Calculations on a N$_{P}$-Te$_{P}$ pair in zinc-blende gallium monophosphide (F-43m) (Cs geometry, charge q = +1) with RPBE at r2SCAN's lattice yield a ⟨d(N–Ga)⟩ (defect N, 4 neighbors, 64-site cell, 1 k-point) of 2.062 Å.